{"compound": "Cl at the (11-23)[1-100] symmetric tilt boundary in hexagonal close-packed Ru", "system": "dopant on Ru site, 3.63 dopant atoms/nm²", "method": "r2SCAN meta-GGA", "remark": "the solute changed the boundary's structure", "nearest-neighbour Cl–Ru spacing (minimum) [angstrom]": 2.29, "Bader charge of the Cl solute [e]": -0.53, "grain boundary expansion relative to the clean boundary, measured along the boundary normal [angstrom]": 0.02}